First-principles data

Formula  Space group  Method  Remark  Result
CoV2O5  C2/c  r2SCAN+U  -  largest atomic moment 2.60 μB; magnetisation 0.60 T; lead of parallel spins over the best other order 2 meV per magnetic atom
Al1 N1 Ti1  R3m  r²SCAN  the magnetic order is undecided  largest atomic moment 0.06 μB; magnetisation 0.02 T; size of the spin polarisation at Fermi level 39 %; lead of parallel spins over the best other order 3 meV per magnetic atom
Mo1 S8 Ta3  Cm  r2SCAN+rVV10  -  largest atomic moment 0.32 μB; magnetisation 0.00 T; size of the spin polarisation at Fermi level 0.00 %; lead of parallel spins over the best other order -33 meV per magnetic atom
TiIrF5  C2/m  r2SCAN+U+rVV10  the magnetic order is undecided  largest atomic moment 0.40 μB; magnetisation 0.06 T; lead of parallel spins over the best other order 0.0 meV per magnetic atom